First-principles data

| Compound | Functional | Remark | Result |
|---|---|---|---|
| boron subphosphide (10-11) (R-3m)/hafnium trisulfide (001) (P2_1/m), fit 2 | r2SCAN+rVV10 | - | W_sep 1.67 J m-2; shortest interatomic distance across the interface 1.86 angstrom; dipole-induced potential shift at the interface 0.305 eV |
| Pnma MoO3(100) on F-43m BN(110) | r2SCAN+rVV10 | - | W_sep 0.530 J m-2; shortest interatomic distance across the interface 1.56 angstrom; dipole-induced potential shift at the interface -0.224 eV |
| thallium indium diselenide (110) (I4/mcm)/boron arsenide (111)B (F-43m) | r2SCAN+rVV10 | - | W_sep 0.552 J m-2; shortest interatomic distance across the interface 2.43 angstrom |
| MgPdF6(01-12) (R-3)/copper indium diselenide (101) (I-42d) | r2SCAN+rVV10 | - | W_sep 0.541 J m-2; shortest interatomic distance across the interface 1.92 angstrom; dipole-induced potential shift at the interface 2.33 eV |
| VIr3(110) (Pm-3m)/lanthanum chromite (001) (Pnma) | r2SCAN+rVV10 | this method failed a lab check: work of separation | W_sep 2.77 J m-2 |
| silicon diselenide (010) (Ibam)/SrBiO3(010) (P2_1/c) | r2SCAN+rVV10 | - | W_sep 0.300 J m-2; shortest interatomic distance across the interface 3.09 angstrom; dipole-induced potential shift at the interface -0.226 eV |
| aluminum(110) (Fm-3m)/Pt5Se4(001) (P2_1/c) | r2SCAN+rVV10 | - | W_sep 1.68 J m-2; shortest interatomic distance across the interface 2.37 angstrom; work function of Al minus that of Pt5Se4 -1.16 eV |
| ScNi2(111) (Fd-3m)/tin tungstate (010) (Pnna) | r2SCAN+rVV10 | this method failed a lab check: work of separation | W_sep 3.16 J m-2 |
| HfIr3(100) (Pm-3m)/holmium nitride (100) (Fm-3m) | r2SCAN+rVV10 | this method failed a lab check: work of separation | W_sep 2.31 J m-2 |
| palladium(110) (Fm-3m)/Ga2AsP(100) (P-4m2) [zincblende (110)] | r2SCAN+rVV10 | this method failed a lab check: work of separation | W_sep 3.04 J m-2 |
| GST124(0001) (R-3m)/RbPrSe2(0001) (R-3m) | r2SCAN+rVV10 | - | W_sep 0.263 J m-2; shortest interatomic distance across the interface 3.78 angstrom; dipole-induced potential shift at the interface 2.32 eV |
| Pnma PtSi(101) on Pm-3m HfIr3(110) | r2SCAN+rVV10 | - | W_sep 4.54 J m-2; shortest interatomic distance across the interface 2.28 angstrom; work function of PtSi minus that of HfIr3 0.343 eV |
| TaNi2(110) (I4/mmm)/titanium(0001) (P6_3/mmc) | r2SCAN+rVV10 | - | W_sep 4.70 J m-2; shortest interatomic distance across the interface 2.37 angstrom; work function of TaNi2 minus that of Ti 0.216 eV |
| titanium nitride (100) (Fm-3m)/iron(II) fluoride (110) (P4_2/mnm) | r2SCAN+rVV10 | this method failed a lab check: work of separation | W_sep 1.30 J m-2 |
| Ir(111) on CaMoO4(001) (scheelite structure) | r2SCAN+rVV10 | this method failed a lab check: a work of adhesion's change between two substrates | W_sep 0.740 J m-2; work of adhesion Wad (at most 2γ_metal) 0.741 J m-2; Young contact angle θY 138 deg |
| V3S(100) (I-42m)/magnesium oxide (100) (Fm-3m), fit 2 | r2SCAN+rVV10 | this method failed a lab check: work of separation | W_sep 1.03 J m-2 |
| magnesium iodide (0001) (P-3m1)/cadmium sulfide (11-20) (P6_3mc), fit 3 | r2SCAN+rVV10 | - | W_sep 0.181 J m-2; shortest interatomic distance across the interface 3.63 angstrom; dipole-induced potential shift at the interface -0.197 eV |
| LaCu2(10-10) (P6/mmm)/sodium fluoride (100) (Fm-3m) | r2SCAN+rVV10 | this method failed a lab check: work of separation | W_sep 0.422 J m-2 |
| silver aluminum telluride (110) (I-42d)/magnesium fluoride (100) (P4_2/mnm) | r2SCAN+rVV10 | - | W_sep 0.451 J m-2; shortest interatomic distance across the interface 1.84 angstrom; dipole-induced potential shift at the interface 0.00319 eV |
| ScRh3(110) (Pm-3m)/neodymium(III) sulfide (101) (Pnma), fit 2 | r2SCAN+rVV10 | this method failed a lab check: work of separation | W_sep 2.15 J m-2 |
| silver(110) (Fm-3m)/Ba2ZnAs2(110) (Ibam), fit 2 | r2SCAN+rVV10 | this method failed a lab check: work of separation | W_sep 1.21 J m-2 |
| zinc sulfide (110) (F-43m)/lead titanate (100) (P4mm) | r2SCAN+rVV10 | - | W_sep 0.736 J m-2; shortest interatomic distance across the interface 2.04 angstrom; dipole-induced potential shift at the interface 1.13 eV |
| P3121 BeF2(10-10) on Fm-3m KI(110) | r2SCAN+rVV10 | - | W_sep 0.532 J m-2; shortest interatomic distance across the interface 2.46 angstrom; dipole-induced potential shift at the interface 1.40 eV |
| Mo3Ga(100) (Pm-3n)/Ba2OTe(001) (P4/nmm), fit 2 | r2SCAN+rVV10 | this method failed a lab check: work of separation | W_sep 0.959 J m-2 |
| titanium aluminide (101) (P4/mmm)/disilicon dinitride oxide (010) (Cmc2_1), fit 2 | r2SCAN+rVV10 | this method failed a lab check: work of separation | W_sep 2.65 J m-2 |
| P63mc MoN(10-10) on P4/nmm SrTiN2(001) | r2SCAN+rVV10 | this method failed a lab check: work of separation | W_sep 1.99 J m-2 |
| aluminum(100) (Fm-3m)/bismuth oxyselenide (112) (I4/mmm), fit 4 | r2SCAN+rVV10 | this method failed a lab check: work of separation | W_sep 1.12 J m-2 |
| Pbam PbZrO3(001) on P-4m2 InGaAs2(001) [zincblende (100)] | r2SCAN+rVV10 | - | W_sep 1.20 J m-2; shortest interatomic distance across the interface 1.88 angstrom; dipole-induced potential shift at the interface -0.860 eV |
| thallium bismuth sulfide (0001) (R-3m)/indium phosphide (111)A (F-43m), fit 2 | r2SCAN+rVV10 | - | W_sep 0.412 J m-2; shortest interatomic distance across the interface 2.74 angstrom; dipole-induced potential shift at the interface -0.587 eV |
| zinc selenide (111)A (F-43m)/tin diselenide (0001) (P-3m1) | r2SCAN+rVV10 | - | W_sep 0.440 J m-2; shortest interatomic distance across the interface 2.70 angstrom; dipole-induced potential shift at the interface -0.435 eV |
| CuZn(110) on TiO2(101) (anatase structure) | r2SCAN+rVV10 | this method failed a lab check: a work of adhesion's change between two substrates | W_sep 0.760 J m-2; work of adhesion Wad (at most 2γ_metal) 0.757 J m-2; Young contact angle θY 122 deg |
| I4/mmm Na4OI2(001) on Pbca HfO2(001) | r2SCAN+rVV10 | - | W_sep 0.528 J m-2; shortest interatomic distance across the interface 2.34 angstrom; dipole-induced potential shift at the interface -0.980 eV |